{"compound": "SnPtS₂Se₂", "space_group": "P3m1", "system": "neutral oxygen interstitial, pure-element reservoirs, 24-atom supercell", "method": "SevenNet-0 (machine-learned potential)", "remark": "doubtful: it includes the strain energy of another functional's geometry", "defect formation energy [eV]": -0.83}